formula	symmetry	case	theory	remark	result
Pt2GeSi	P21/m	-	GGA-PBE	-	formation enthalpy -0.57 eV atom⁻¹
Ag1 Au2 Cu1 Sn2 (100) surface	Immm, No. 71	8.0-Å-thick slab	GGA-PBE	-	work function 4.37 eV
alpha-As2Se3	-	two-dimensional (2D) nanosheet, 1-layer slab	r2SCAN+D3(BJ)	-	mean nearest-neighbour distance 2.397 angstrom; thickness between the outermost atoms 2.832 angstrom; unit-cell parameter a 4.492 angstrom; cell length b 11.92 angstrom
Cd1 Hg2 Se6 Zn3	Cm, No. 8	-	GGA-PBE	-	calculated energy of the lowest unoccupied state relative to the highest occupied state 0.041 eV
Na2 Se5 Si2	Cmcm, No. 63	point defect V_Si^0 (site 2 of 2), pure-element reservoirs, 36-atom supercell	PET-OMat-S (machine-learned potential)	-	ΔE_f 3.63 eV
SnSi3C4	P3m1	(11-20) surface, 6.4 Å film	GGA-PBEsol	-	surface energy per unit area 2.20 J/m²
Mg3 Te4 Zn1	Cmmm, No. 65	-	PET-OMAD-S (machine-learned potential)	-	mean atomic volume 25.0 Å^3/atom
InGaSTe	Pmn21	(100) surface, 8.2 Å film	rSCAN	doubtful: it includes the strain energy of another functional's geometry	surface energy per unit area 0.13 J/m²
C1 Ge1 Si2	P-4m2, No. 115	point defect B_C, 1/8 substitution	GGA-PBEsol	-	substitutional energy -0.83 eV
Mo1 P2	C2/m, No. 12	-	LDA	-	density of states within about 0.2 eV of the Fermi energy 0.242 states/eV per atom
BaLi2GeSe4	I-42m	-	GGA-PBEsol	-	mean atomic volume 24.9 Å^3/atom
Ga2 In1 Sb3 (100) surface	I-4m2, No. 119	8.8-Å-thick slab	PBEsol+D3(BJ)	-	ionisation energy 4.53 eV